Relaxed structures from a DFT study of an adlayer of TiCp on Si/Ti-terminated Ti5Si3(0001)

They can include metastable forms and reference structures, such as a clean host or a free molecule. Learned potentials proposed many of the starting structures, and made any amorphous part.

A slab (C10H10Si36Ti56, net moment 3.5 μB), relaxed in rev-vdW-DF2 with the first 48 atoms held:
112
Lattice="12.894 0 0 -6.447 11.1665 0 0 0 27.5" pbc="T T F"
Si 6.447 0.807 6
Si 2.525 1.458 6
Si 10.369 1.458 6
Ti 0 1.858 6
Ti 4.838 2.793 6
Ti 8.056 2.793 6
Si 0 4.529 6
Si 3.922 5.18 6
Si 8.972 5.18 6
Ti 6.447 5.58 6
Ti -1.609 6.515 6
Ti 1.609 6.515 6
Si 6.447 8.251 6
Si -2.525 8.902 6
Si 2.525 8.902 6
Ti 0 9.303 6
Ti -4.838 10.237 6
Ti 4.838 10.237 6
Ti 4.298 0 7.276
Ti 8.596 0 7.276
Ti -2.149 3.722 7.276
Ti 2.149 3.722 7.276
Ti -4.298 7.444 7.276
Ti 4.298 7.444 7.276
Ti 1.609 0.929 8.552
Ti 11.285 0.929 8.552
Ti 6.447 1.864 8.552
Si 3.922 2.264 8.552
Si 8.972 2.264 8.552
Si 0 2.915 8.552
Ti 4.838 4.651 8.552
Ti 8.056 4.651 8.552
Ti 0 5.586 8.552
Si -2.525 5.987 8.552
Si 2.525 5.987 8.552
Si 6.447 6.637 8.552
Ti -1.609 8.373 8.552
Ti 1.609 8.373 8.552
Ti 6.447 9.308 8.552
Si -3.922 9.709 8.552
Si 3.922 9.709 8.552
Si 0 10.36 8.552
Ti 4.298 0 9.829
Ti 8.596 0 9.829
Ti -2.149 3.722 9.829
Ti 2.149 3.722 9.829
Ti -4.298 7.444 9.829
Ti 4.298 7.444 9.829
Si 8.966 5.176 11.046
Si 6.444 0.764 11.098
Si 2.55 1.473 11.091
Si 10.337 1.467 11.123
Ti -0.005 1.839 11.081
Ti 4.861 2.807 11.084
Ti 8.025 2.791 11.079
Si 0.011 4.508 11.091
Si 3.883 5.2 11.099
Ti 6.43 5.557 11.083
Ti -1.614 6.513 11.148
Ti 1.582 6.541 11.086
Si 6.439 8.221 11.122
Si -2.54 8.923 11.092
Si 2.565 8.925 11.102
Ti 0.008 9.267 11.088
Ti -4.858 10.244 11.079
Ti 4.875 10.259 11.101
Ti -2.17 3.758 12.398
Ti 8.616 7.408 12.397
Ti 4.296 0.001 12.542
Ti 2.146 3.72 12.542
Ti 2.153 11.155 12.548
Ti 4.295 7.453 12.55
Ti 1.53 0.885 13.41
Ti 6.411 1.868 13.459
Ti 4.825 4.619 13.459
Ti 8.068 4.658 13.478
Ti -0.01 5.607 13.471
Ti -1.597 8.353 13.47
Ti 1.63 8.385 13.482
Ti 11.246 0.984 13.573
Si 8.928 2.288 13.64
Ti 6.472 9.241 13.574
Si -3.914 9.686 13.647
Si 3.914 2.26 13.681
Si -0.017 2.937 13.654
Si 2.498 5.996 13.675
Si 6.449 6.588 13.653
Si 3.966 9.735 13.7
Si -0.006 10.331 13.678
Si -2.53 5.983 13.875
Ti 10.645 3.628 15.042
Ti 8.485 7.42 15.043
H 11.533 0.746 15.944
H 6.212 9.39 15.963
C 11.194 1.734 16.303
C 7.019 8.723 16.315
H 8.982 1.452 16.513
H -4.125 10.118 16.537
H 0.239 2.827 16.646
C 9.86 2.071 16.681
C -0.843 2.796 16.748
H 5.934 6.788 16.654
C -4.554 9.132 16.691
C 6.843 7.375 16.758
C 9.882 3.351 17.277
C -1.654 3.796 17.329
C 8.062 6.939 17.324
C -3.905 8.027 17.284
H 9.012 3.893 17.638
H -2.879 8.008 17.645
H -1.307 4.744 17.735
H 8.259 5.951 17.729

A slab (C15H15Si36Ti57, net moment 4.5 μB), relaxed in rev-vdW-DF2 with the first 48 atoms held:
123
Lattice="12.894 0 0 -6.447 11.1665 0 0 0 27.5" pbc="T T F"
Si 6.447 0.807 6
Si 2.525 1.458 6
Si 10.369 1.458 6
Ti 0 1.858 6
Ti 4.838 2.793 6
Ti 8.056 2.793 6
Si 0 4.529 6
Si 3.922 5.18 6
Si 8.972 5.18 6
Ti 6.447 5.58 6
Ti -1.609 6.515 6
Ti 1.609 6.515 6
Si 6.447 8.251 6
Si -2.525 8.902 6
Si 2.525 8.902 6
Ti 0 9.303 6
Ti -4.838 10.237 6
Ti 4.838 10.237 6
Ti 4.298 0 7.276
Ti 8.596 0 7.276
Ti -2.149 3.722 7.276
Ti 2.149 3.722 7.276
Ti -4.298 7.444 7.276
Ti 4.298 7.444 7.276
Ti 1.609 0.929 8.552
Ti 11.285 0.929 8.552
Ti 6.447 1.864 8.552
Si 3.922 2.264 8.552
Si 8.972 2.264 8.552
Si 0 2.915 8.552
Ti 4.838 4.651 8.552
Ti 8.056 4.651 8.552
Ti 0 5.586 8.552
Si -2.525 5.987 8.552
Si 2.525 5.987 8.552
Si 6.447 6.637 8.552
Ti -1.609 8.373 8.552
Ti 1.609 8.373 8.552
Ti 6.447 9.308 8.552
Si -3.922 9.709 8.552
Si 3.922 9.709 8.552
Si 0 10.36 8.552
Ti 4.298 0 9.829
Ti 8.596 0 9.829
Ti -2.149 3.722 9.829
Ti 2.149 3.722 9.829
Ti -4.298 7.444 9.829
Ti 4.298 7.444 9.829
Si 6.45 0.779 11.113
Si 2.518 1.445 11.053
Si 10.326 1.479 11.098
Ti -0.016 1.825 11.084
Ti 4.828 2.785 11.148
Ti 8.02 2.811 11.103
Si -0.01 4.493 11.118
Si 3.909 5.201 11.09
Si 9.008 5.184 11.118
Ti 6.457 5.551 11.087
Ti -1.579 6.527 11.096
Ti 1.589 6.522 11.086
Si 6.436 8.218 11.098
Si -2.522 8.914 11.065
Si 2.56 8.919 11.093
Ti 0.014 9.287 11.075
Ti -4.839 10.218 11.145
Ti 4.862 10.257 11.089
Ti 4.264 0.017 12.419
Ti 2.163 3.685 12.391
Ti -4.269 7.462 12.398
Ti 8.6 0.007 12.547
Ti 4.3 7.446 12.539
Ti 10.738 3.711 12.551
Ti 4.883 4.623 13.442
Ti 1.558 8.324 13.42
Ti 1.631 0.915 13.481
Ti 11.262 0.902 13.463
Ti 6.418 1.849 13.511
Ti -1.607 8.379 13.479
Ti 6.447 9.326 13.478
Si 0.006 2.853 13.643
Ti 8.109 4.709 13.578
Ti 0.061 5.523 13.562
Si 2.564 5.954 13.649
Si 6.461 6.656 13.646
Si -0.014 10.34 13.64
Si 8.93 2.283 13.708
Si -2.466 6.007 13.673
Si 3.927 9.701 13.682
Si 3.902 2.272 13.868
Si -3.914 9.693 13.851
Ti 2.005 3.737 15.037
Ti -4.238 7.345 15.043
Ti -2.083 11.134 15.107
H 7.938 4.415 15.942
H -0.096 5.939 15.863
C 0.588 5.155 16.244
C 8.184 5.431 16.302
H -0.748 3.362 16.439
H 0.788 11 16.368
C 0.213 3.832 16.632
H -2.491 5.319 16.607
H 2.475 6.315 16.638
H 6.158 6.374 16.568
H 5.934 2.179 16.651
C 1.917 5.387 16.734
C 9.475 5.872 16.728
C 7.234 6.425 16.71
C -0.249 11.119 16.673
C 5.513 1.188 16.812
H -0.914 9.008 16.989
C -1.146 10.071 17.013
C 4.191 0.904 17.265
C 1.319 3.231 17.271
C 2.372 4.198 17.344
C -3.56 7.15 17.312
C 7.944 7.491 17.306
C -2.385 10.662 17.389
H 3.421 1.635 17.474
H 1.347 2.211 17.647
H -2.754 7.758 17.714
H 7.507 8.41 17.691
H -3.283 10.134 17.699
H 3.351 4.048 17.794

A slab (C15H15Si36Ti57, net moment 7.3 μB), relaxed in rev-vdW-DF2 with the first 48 atoms held:
123
Lattice="12.894 0 0 -6.447 11.1665 0 0 0 27.5" pbc="T T F"
Si 6.447 0.807 6
Si 2.525 1.458 6
Si 10.369 1.458 6
Ti 0 1.858 6
Ti 4.838 2.793 6
Ti 8.056 2.793 6
Si 0 4.529 6
Si 3.922 5.18 6
Si 8.972 5.18 6
Ti 6.447 5.58 6
Ti -1.609 6.515 6
Ti 1.609 6.515 6
Si 6.447 8.251 6
Si -2.525 8.902 6
Si 2.525 8.902 6
Ti 0 9.303 6
Ti -4.838 10.237 6
Ti 4.838 10.237 6
Ti 4.298 0 7.276
Ti 8.596 0 7.276
Ti -2.149 3.722 7.276
Ti 2.149 3.722 7.276
Ti -4.298 7.444 7.276
Ti 4.298 7.444 7.276
Ti 1.609 0.929 8.552
Ti 11.285 0.929 8.552
Ti 6.447 1.864 8.552
Si 3.922 2.264 8.552
Si 8.972 2.264 8.552
Si 0 2.915 8.552
Ti 4.838 4.651 8.552
Ti 8.056 4.651 8.552
Ti 0 5.586 8.552
Si -2.525 5.987 8.552
Si 2.525 5.987 8.552
Si 6.447 6.637 8.552
Ti -1.609 8.373 8.552
Ti 1.609 8.373 8.552
Ti 6.447 9.308 8.552
Si -3.922 9.709 8.552
Si 3.922 9.709 8.552
Si 0 10.36 8.552
Ti 4.298 0 9.829
Ti 8.596 0 9.829
Ti -2.149 3.722 9.829
Ti 2.149 3.722 9.829
Ti -4.298 7.444 9.829
Ti 4.298 7.444 9.829
Si 6.426 0.785 11.089
Si 2.554 1.45 11.089
Si 10.36 1.487 11.089
Ti 0.01 1.843 11.108
Ti 4.844 2.809 11.112
Ti 8.038 2.792 11.108
Si -0.021 4.507 11.089
Si 3.914 5.209 11.088
Si 9.001 5.173 11.088
Ti 6.457 5.567 11.109
Ti -1.601 6.531 11.109
Ti 1.592 6.513 11.11
Si 6.426 8.23 11.089
Si -2.533 8.931 11.088
Si 2.553 8.894 11.088
Ti 0.01 9.289 11.111
Ti -4.856 10.235 11.111
Ti 4.845 10.253 11.11
Ti 2.15 3.721 12.376
Ti -4.297 7.444 12.376
Ti 2.149 11.165 12.376
Ti 4.297 -0.001 12.56
Ti -2.149 3.722 12.558
Ti 4.297 7.445 12.557
Ti 1.612 0.94 13.483
Ti 11.275 0.924 13.482
Ti 6.456 1.855 13.482
Ti 4.828 4.647 13.48
Ti 8.056 4.663 13.479
Ti 0.01 5.58 13.482
Ti -1.619 8.369 13.482
Ti 1.609 8.383 13.481
Ti 6.455 9.3 13.483
Si 3.922 2.277 13.732
Si 8.96 2.259 13.725
Si 0.01 2.907 13.725
Si -2.522 5.999 13.726
Si 2.514 5.981 13.727
Si 6.457 6.632 13.726
Si -3.934 9.701 13.732
Si 3.923 9.721 13.729
Si 0.011 10.353 13.731
Ti 8.596 0.004 15.035
Ti 2.144 3.725 15.035
Ti 8.595 7.438 15.034
H -0.084 3.083 17.05
H -2.848 5.617 17.038
H 0.806 5.63 17.046
C 7.436 0.293 17.079
H 6.377 0.544 17.087
C 9.73 0.472 17.058
H 10.736 0.888 17.055
C 8.517 1.214 17.078
H 2.066 1.444 17.087
H 8.433 2.298 17.078
C 2.089 2.532 17.075
H 4.284 2.986 17.112
C 3.258 3.345 17.095
C 0.957 3.395 17.064
C 1.425 4.735 17.054
C 2.85 4.704 17.072
H 7.349 5.487 17.062
H 3.507 5.571 17.071
C 7.947 6.395 17.064
C -3.529 6.464 17.057
C 7.442 7.728 17.08
C -3.154 7.838 17.064
H 6.391 8.011 17.09
H -2.136 8.225 17.066
C -4.344 8.616 17.093
H 0.965 9.216 17.089
H 3.655 9.428 17.059
H -4.397 9.701 17.106
C 1.535 10.142 17.079
C 2.949 10.255 17.069

A slab (C15H15Si36Ti57, net moment 3.4 μB), relaxed in rev-vdW-DF2 with the first 48 atoms held:
123
Lattice="12.894 0 0 -6.447 11.1665 0 0 0 27.5" pbc="T T F"
Si 6.447 0.807 6
Si 2.525 1.458 6
Si 10.369 1.458 6
Ti 0 1.858 6
Ti 4.838 2.793 6
Ti 8.056 2.793 6
Si 0 4.529 6
Si 3.922 5.18 6
Si 8.972 5.18 6
Ti 6.447 5.58 6
Ti -1.609 6.515 6
Ti 1.609 6.515 6
Si 6.447 8.251 6
Si -2.525 8.902 6
Si 2.525 8.902 6
Ti 0 9.303 6
Ti -4.838 10.237 6
Ti 4.838 10.237 6
Ti 4.298 0 7.276
Ti 8.596 0 7.276
Ti -2.149 3.722 7.276
Ti 2.149 3.722 7.276
Ti -4.298 7.444 7.276
Ti 4.298 7.444 7.276
Ti 1.609 0.929 8.552
Ti 11.285 0.929 8.552
Ti 6.447 1.864 8.552
Si 3.922 2.264 8.552
Si 8.972 2.264 8.552
Si 0 2.915 8.552
Ti 4.838 4.651 8.552
Ti 8.056 4.651 8.552
Ti 0 5.586 8.552
Si -2.525 5.987 8.552
Si 2.525 5.987 8.552
Si 6.447 6.637 8.552
Ti -1.609 8.373 8.552
Ti 1.609 8.373 8.552
Ti 6.447 9.308 8.552
Si -3.922 9.709 8.552
Si 3.922 9.709 8.552
Si 0 10.36 8.552
Ti 4.298 0 9.829
Ti 8.596 0 9.829
Ti -2.149 3.722 9.829
Ti 2.149 3.722 9.829
Ti -4.298 7.444 9.829
Ti 4.298 7.444 9.829
Si 6.457 0.772 11.118
Si 2.537 1.479 11.093
Si 10.332 1.463 11.12
Ti -0.01 1.829 11.086
Ti 4.858 2.8 11.086
Ti 8.026 2.805 11.097
Si 0.011 4.496 11.098
Si 3.886 5.197 11.093
Si 8.969 5.191 11.065
Ti 6.433 5.565 11.073
Ti -1.608 6.496 11.145
Ti 1.584 6.535 11.089
Si 6.444 8.223 11.115
Si -2.518 8.889 11.053
Si 2.567 8.923 11.098
Ti 0.015 9.269 11.084
Ti -4.827 10.228 11.148
Ti 4.874 10.255 11.103
Ti 10.715 3.74 12.398
Ti -4.263 7.462 12.419
Ti -2.162 11.128 12.39
Ti 2.147 3.725 12.539
Ti 4.293 7.452 12.547
Ti 2.156 11.157 12.552
Ti 1.556 0.897 13.441
Ti 4.889 4.601 13.419
Ti 8.055 4.658 13.481
Ti -0.001 5.607 13.478
Ti 1.632 8.347 13.465
Ti -1.63 8.359 13.48
Ti 6.476 9.3 13.512
Ti 11.234 0.986 13.578
Ti 6.386 1.799 13.563
Si 3.882 2.23 13.645
Si -0.014 2.937 13.643
Si 6.461 6.619 13.635
Si -0.006 10.297 13.644
Si 8.914 2.286 13.676
Si 2.521 5.979 13.681
Si 3.962 9.727 13.708
Si -2.534 5.972 13.851
Si -3.899 9.716 13.869
Ti 4.441 0.014 15.036
Ti 10.687 3.626 15.044
Ti 8.526 7.411 15.106
H 11.388 0.695 15.95
H 6.561 2.199 15.859
C 5.867 1.425 16.24
C 11.155 1.714 16.309
H 5.655 7.205 16.36
H 0.734 10.784 16.45
C 6.225 0.099 16.637
H 8.937 1.624 16.63
H 0.296 2.638 16.555
H 3.992 2.609 16.623
H 6.878 9.596 16.611
C 4.539 1.676 16.724
C 9.87 2.168 16.741
C -0.778 2.701 16.705
C 6.686 7.361 16.666
C 7.332 8.621 16.786
H 7.417 5.28 17.018
C 7.614 6.349 17.026
C -4.235 8.387 17.249
C 4.068 0.495 17.339
C 10.029 3.448 17.319
C -1.473 3.776 17.301
C -1.337 10.682 17.276
C 8.834 6.986 17.396
H -3.49 9.147 17.448
H 9.232 4.066 17.725
H -1.025 4.693 17.677
H -3.147 6.49 17.717
H -1.38 9.665 17.658
H 3.085 0.36 17.786

A slab (C15H15Si36Ti57, net moment 3.4 μB), relaxed in rev-vdW-DF2 with the first 48 atoms held:
123
Lattice="12.894 0 0 -6.447 11.1665 0 0 0 27.5" pbc="T T F"
Si 6.447 0.807 6
Si 2.525 1.458 6
Si 10.369 1.458 6
Ti 0 1.858 6
Ti 4.838 2.793 6
Ti 8.056 2.793 6
Si 0 4.529 6
Si 3.922 5.18 6
Si 8.972 5.18 6
Ti 6.447 5.58 6
Ti -1.609 6.515 6
Ti 1.609 6.515 6
Si 6.447 8.251 6
Si -2.525 8.902 6
Si 2.525 8.902 6
Ti 0 9.303 6
Ti -4.838 10.237 6
Ti 4.838 10.237 6
Ti 4.298 0 7.276
Ti 8.596 0 7.276
Ti -2.149 3.722 7.276
Ti 2.149 3.722 7.276
Ti -4.298 7.444 7.276
Ti 4.298 7.444 7.276
Ti 1.609 0.929 8.552
Ti 11.285 0.929 8.552
Ti 6.447 1.864 8.552
Si 3.922 2.264 8.552
Si 8.972 2.264 8.552
Si 0 2.915 8.552
Ti 4.838 4.651 8.552
Ti 8.056 4.651 8.552
Ti 0 5.586 8.552
Si -2.525 5.987 8.552
Si 2.525 5.987 8.552
Si 6.447 6.637 8.552
Ti -1.609 8.373 8.552
Ti 1.609 8.373 8.552
Ti 6.447 9.308 8.552
Si -3.922 9.709 8.552
Si 3.922 9.709 8.552
Si 0 10.36 8.552
Ti 4.298 0 9.829
Ti 8.596 0 9.829
Ti -2.149 3.722 9.829
Ti 2.149 3.722 9.829
Ti -4.298 7.444 9.829
Ti 4.298 7.444 9.829
Si 6.444 0.768 11.095
Si 2.549 1.458 11.092
Si 10.343 1.469 11.112
Ti -0.002 1.872 11.149
Ti 4.854 2.807 11.087
Ti 8.037 2.788 11.077
Si -0.008 4.542 11.054
Si 3.896 5.207 11.118
Si 8.98 5.171 11.065
Ti 6.442 5.547 11.095
Ti -1.626 6.526 11.145
Ti 1.588 6.546 11.084
Si 6.433 8.217 11.12
Si -2.548 8.928 11.097
Si 2.564 8.929 11.098
Ti 0.005 9.271 11.088
Ti -4.869 10.243 11.086
Ti 4.871 10.259 11.102
Ti -2.117 3.743 12.42
Ti 2.11 3.729 12.39
Ti 8.597 7.41 12.397
Ti -2.148 11.164 12.539
Ti 2.155 11.162 12.548
Ti 4.291 7.455 12.55
Ti 1.555 0.9 13.442
Ti 6.431 1.933 13.422
Ti 11.294 0.956 13.505
Ti 8.061 4.646 13.481
Ti -0.024 5.575 13.482
Ti -1.591 8.364 13.477
Ti 1.596 8.406 13.463
Si 3.872 2.246 13.647
Si 8.965 2.287 13.646
Ti 4.751 4.63 13.561
Si 2.467 6.013 13.642
Ti 6.471 9.236 13.58
Si -3.911 9.686 13.646
Si 6.435 6.576 13.67
Si 3.958 9.734 13.706
Si -0.008 10.362 13.679
Si 0.018 2.931 13.868
Si -2.543 5.989 13.85
Ti 2.231 3.845 15.036
Ti 8.477 7.443 15.043
Ti 10.693 3.69 15.11
H 5.198 4.524 15.86
H 6.287 9.522 15.938
C 4.175 4.343 16.242
C 7.046 8.803 16.298
H 9.202 1.246 16.388
H 3.321 6.41 16.425
H 4.2 2.129 16.645
C 3.232 5.346 16.624
H 5.844 6.933 16.598
H -4.025 10.091 16.571
H 11.88 1.288 16.707
C 9.793 2.108 16.689
C 3.691 3.085 16.736
C 6.783 7.463 16.722
C -4.515 9.131 16.712
C 11.204 2.13 16.85
C 9.289 3.4 17.003
H 8.244 3.698 16.961
C 2.437 3.309 17.345
C -1.322 3.435 17.285
C 2.148 4.708 17.265
C 7.961 6.95 17.31
C -3.946 7.985 17.309
C 10.392 4.217 17.381
H -0.316 3.772 17.503
H 1.258 5.21 17.637
H -2.546 5.263 17.674
H 8.084 5.947 17.712
H -2.933 7.908 17.697
H 1.804 2.548 17.799

A slab (C20H20Si36Ti58, net moment 4.8 μB), relaxed in rev-vdW-DF2 with the first 48 atoms held:
134
Lattice="12.894 0 0 -6.447 11.1665 0 0 0 27.5" pbc="T T F"
Si 6.447 0.807 6
Si 2.525 1.458 6
Si 10.369 1.458 6
Ti 0 1.858 6
Ti 4.838 2.793 6
Ti 8.056 2.793 6
Si 0 4.529 6
Si 3.922 5.18 6
Si 8.972 5.18 6
Ti 6.447 5.58 6
Ti -1.609 6.515 6
Ti 1.609 6.515 6
Si 6.447 8.251 6
Si -2.525 8.902 6
Si 2.525 8.902 6
Ti 0 9.303 6
Ti -4.838 10.237 6
Ti 4.838 10.237 6
Ti 4.298 0 7.276
Ti 8.596 0 7.276
Ti -2.149 3.722 7.276
Ti 2.149 3.722 7.276
Ti -4.298 7.444 7.276
Ti 4.298 7.444 7.276
Ti 1.609 0.929 8.552
Ti 11.285 0.929 8.552
Ti 6.447 1.864 8.552
Si 3.922 2.264 8.552
Si 8.972 2.264 8.552
Si 0 2.915 8.552
Ti 4.838 4.651 8.552
Ti 8.056 4.651 8.552
Ti 0 5.586 8.552
Si -2.525 5.987 8.552
Si 2.525 5.987 8.552
Si 6.447 6.637 8.552
Ti -1.609 8.373 8.552
Ti 1.609 8.373 8.552
Ti 6.447 9.308 8.552
Si -3.922 9.709 8.552
Si 3.922 9.709 8.552
Si 0 10.36 8.552
Ti 4.298 0 9.829
Ti 8.596 0 9.829
Ti -2.149 3.722 9.829
Ti 2.149 3.722 9.829
Ti -4.298 7.444 9.829
Ti 4.298 7.444 9.829
Si 6.458 0.778 11.104
Si 2.552 1.488 11.099
Si 10.33 1.465 11.111
Ti -0.005 1.83 11.087
Ti 4.87 2.807 11.075
Ti 8.024 2.808 11.095
Si 0.011 4.498 11.09
Si 3.89 5.188 11.084
Si 8.961 5.192 11.077
Ti 6.433 5.601 11.15
Ti -1.616 6.492 11.145
Ti 1.589 6.535 11.091
Si 6.464 8.259 11.073
Si -2.527 8.886 11.075
Si 2.551 8.931 11.123
Ti 0.005 9.275 11.11
Ti -4.809 10.245 11.148
Ti 4.864 10.259 11.086
Ti 10.718 3.732 12.394
Ti -4.299 7.447 12.442
Ti 4.333 7.454 12.396
Ti -2.14 11.129 12.397
Ti 8.577 0.003 12.55
Ti 2.145 3.739 12.521
Ti 4.877 4.635 13.436
Ti 0.008 5.63 13.448
Ti 1.577 0.913 13.451
Ti 8.041 4.679 13.492
Ti -1.625 8.345 13.492
Ti 6.473 9.315 13.488
Ti 11.266 1.004 13.551
Ti 6.389 1.806 13.552
Si 3.881 2.249 13.595
Si 0.004 2.959 13.636
Ti 1.684 8.354 13.57
Si 3.973 9.745 13.637
Si 8.913 2.298 13.663
Si 2.568 5.971 13.653
Si -0.007 10.296 13.715
Si -2.523 5.949 13.844
Si 6.428 6.661 13.878
Si -3.897 9.723 13.86
Ti 4.173 7.579 15.05
Ti 4.413 0.125 15.052
Ti 10.743 3.528 15.052
Ti -4.285 7.436 15.159
H 11.463 0.519 15.745
H 6.689 2.178 15.796
H 1.141 8.07 15.803
C 5.891 1.519 16.198
C 11.201 1.519 16.155
C 2.172 7.991 16.201
H 2.841 10.128 16.302
H 8.977 1.381 16.44
H 4.152 2.933 16.375
H 0.33 2.428 16.533
C 9.905 1.916 16.618
C 4.583 1.959 16.589
C 3.019 9.085 16.55
C 6.083 0.209 16.748
C -0.747 2.47 16.667
H 2.327 5.802 16.707
H 0.539 10.777 16.673
C 2.751 6.801 16.763
H -1.969 8.209 16.99
H -2.679 5.655 17.079
C -3.366 6.487 17.145
C -2.988 7.849 17.099
C 8.115 6.414 17.248
C -4.173 8.635 17.205
C 4.138 8.576 17.242
H -4.233 9.719 17.193
C 3.954 0.906 17.284
C 10.041 3.131 17.318
H 7.513 5.508 17.279
C 7.622 7.748 17.302
C -1.463 3.472 17.354
C 3.968 7.163 17.385
H 6.583 8.035 17.382
C -1.563 10.992 17.386
H 4.961 9.178 17.619
H 2.945 0.924 17.692
H 9.229 3.698 17.767
H -1.026 4.341 17.842
H 4.653 6.484 17.89
H -1.742 10.053 17.899

A slab (C20H20Si36Ti58, net moment 4.8 μB), relaxed in rev-vdW-DF2 with the first 48 atoms held:
134
Lattice="12.894 0 0 -6.447 11.1665 0 0 0 27.5" pbc="T T F"
Si 6.447 0.807 6
Si 2.525 1.458 6
Si 10.369 1.458 6
Ti 0 1.858 6
Ti 4.838 2.793 6
Ti 8.056 2.793 6
Si 0 4.529 6
Si 3.922 5.18 6
Si 8.972 5.18 6
Ti 6.447 5.58 6
Ti -1.609 6.515 6
Ti 1.609 6.515 6
Si 6.447 8.251 6
Si -2.525 8.902 6
Si 2.525 8.902 6
Ti 0 9.303 6
Ti -4.838 10.237 6
Ti 4.838 10.237 6
Ti 4.298 0 7.276
Ti 8.596 0 7.276
Ti -2.149 3.722 7.276
Ti 2.149 3.722 7.276
Ti -4.298 7.444 7.276
Ti 4.298 7.444 7.276
Ti 1.609 0.929 8.552
Ti 11.285 0.929 8.552
Ti 6.447 1.864 8.552
Si 3.922 2.264 8.552
Si 8.972 2.264 8.552
Si 0 2.915 8.552
Ti 4.838 4.651 8.552
Ti 8.056 4.651 8.552
Ti 0 5.586 8.552
Si -2.525 5.987 8.552
Si 2.525 5.987 8.552
Si 6.447 6.637 8.552
Ti -1.609 8.373 8.552
Ti 1.609 8.373 8.552
Ti 6.447 9.308 8.552
Si -3.922 9.709 8.552
Si 3.922 9.709 8.552
Si 0 10.36 8.552
Ti 4.298 0 9.829
Ti 8.596 0 9.829
Ti -2.149 3.722 9.829
Ti 2.149 3.722 9.829
Ti -4.298 7.444 9.829
Ti 4.298 7.444 9.829
Si 6.436 0.776 11.091
Si 2.555 1.465 11.084
Si 10.379 1.47 11.077
Ti 4.858 2.813 11.092
Ti 8.063 2.77 11.144
Si -0.017 4.537 11.073
Si 3.895 5.209 11.123
Si 8.973 5.163 11.075
Ti 6.441 5.552 11.111
Ti -1.638 6.522 11.149
Ti 1.582 6.536 11.086
Si 6.436 8.222 11.105
Si -2.554 8.933 11.099
Si 2.563 8.908 11.11
Ti 0.004 9.274 11.085
Ti -4.871 10.252 11.074
Ti 4.869 10.252 11.097
Ti 0.013 1.878 11.15
Ti 8.624 0.008 12.394
Ti -2.148 3.725 12.442
Ti 2.114 3.731 12.397
Ti 8.588 7.406 12.397
Ti 4.301 0.018 12.521
Ti 4.317 7.448 12.551
Ti 1.569 0.913 13.437
Ti 6.438 1.907 13.448
Ti -1.577 8.357 13.45
Ti 11.3 0.956 13.492
Ti 8.072 4.623 13.492
Ti -0.027 5.592 13.489
Ti 1.628 8.449 13.55
Ti 4.763 4.634 13.569
Si 2.473 6.022 13.637
Ti 6.505 9.251 13.553
Si -3.881 9.694 13.593
Si -0.004 10.403 13.632
Si 3.879 2.249 13.655
Si 6.454 6.574 13.716
Si 3.981 9.742 13.667
Si 8.969 2.226 13.839
Si 0.018 2.939 13.879
Si -2.549 6 13.863
Ti 2.272 3.856 15.051
Ti 8.482 7.573 15.053
Ti 2.146 10.973 15.051
Ti 10.729 3.71 15.158
H 1.448 7.959 15.743
H 5.298 4.389 15.802
H 6.205 9.623 15.796
C 4.268 4.289 16.199
C 1.696 8.962 16.154
C 7.006 8.968 16.199
H 3.565 6.415 16.318
H -4.152 10.388 16.365
H 3.919 8.848 16.458
H -0.34 9.848 16.514
C 3.405 5.368 16.559
C -4.58 9.413 16.584
C 2.984 9.373 16.627
H 4.152 2.096 16.692
H 5.917 7.058 16.685
C 0.736 9.903 16.657
C 3.711 3.087 16.756
C 6.819 7.66 16.755
H 8.427 4.534 16.983
H 9.061 1.961 17.058
C 9.772 2.772 17.133
C 9.435 4.145 17.095
C 11.182 2.658 17.242
C -2.253 4.896 17.212
H -2.162 5.978 17.207
H 11.759 1.735 17.27
C -1.181 3.976 17.308
C 2.297 4.835 17.25
C -3.946 8.365 17.282
C 2.828 10.588 17.324
C 1.435 10.914 17.347
C 2.49 3.424 17.383
H -0.133 4.23 17.396
C 8.021 7.283 17.391
H 1.464 5.42 17.633
H -2.936 8.386 17.686
H 7.432 0.613 17.831
H 3.63 11.165 17.781
H 1.817 2.729 17.883
H 8.204 6.348 17.911
